Simulation summary

Q: What does DFT-r2SCAN give for 56.5HfO2-38.7SiO2-4.7Al2O3 glass (mol%) (remark: a learned potential made the glass)?
A: The static dielectric constant is 10.9.

Task: estimate the DFT-r2SCAN result for SiO0.781N0.813 glass (remark: a learned potential made the glass).
Answer: static dielectric constant 6.29

Q: What does DFT-r2SCAN give for 59.8SnO2-22.7ZrO2-14.4HfO2-3.1In2O3 glass (mol%) (remark: a learned potential made the glass)?
A: The static dielectric constant is 16.6.

Q: What does DFT-r2SCAN give for glassy Fe54Co18Ta18B10 (remark: a learned potential made the glass)?
A: The density is 10.17 g/cm³, the mean coordination is 12.4, the mean bond length is 2.593 Å and the formation energy is 0.0601 eV/atom.

Task: estimate the DFT-r2SCAN result for 62.1ZnO-24.2In2O3-13.7SnO2 glass (mol%) (remark: a learned potential made the glass).
Answer: static dielectric constant 15.3

Q: What does r2SCAN+rVV10 give for 21.2In2O3-37SnO2-15.8Ga2O3-26ZnO glass (mol%) (remark: a learned potential made the glass)?
A: The density is 6.317 g/cm³, the Young's modulus is 113 GPa, the mean coordination of the cations is 5.25, the mean bond length is 2.051 Å and the formation energy is -1.79 eV/atom.

Q: What does r2SCAN+rVV10 give for Ge31S54Te15 glass (remark: a learned potential made the glass)?
A: The density is 3.298 g/cm³, the Young's modulus is 17.8 GPa, the mean coordination is 2.62, the mean bond length is 2.314 Å and the formation energy is -0.217 eV/atom.

Task: estimate the r2SCAN with HSE06's shift result for amorphous Ta48W26Ge17Ti9 oxide (remark: a learned potential made the glass).
Answer: calculated Tauc gap 4.22 eV and refractive index at 633 nm 1.964

Task: estimate the r2SCAN+rVV10 result for 62ZrO2-38TiO2 glass (mol%) (remark: a learned potential made the glass).
Answer: density 4.978 g/cm³, Young's modulus 139 GPa, mean coordination of the cations 6.31, mean bond length 2.072 Å and formation energy -3.53 eV/atom

Task: estimate the r2SCAN with HSE06's shift result for amorphous Si93Sr7 oxide (remark: a learned potential made the glass).
Answer: calculated Tauc gap 7.27 eV and refractive index at 633 nm 1.482

Q: What does r2SCAN with HSE06's shift give for amorphous Ge29Sb5Te59Se7 (remark: a learned potential made the glass)?
A: The refractive index at 1550 nm is 4.536.

Task: estimate the DFT-HSE06 result for SiO1.106N0.596 glass (remark: a learned potential made the glass).
Answer: calculated gap with tail states 4.85 eV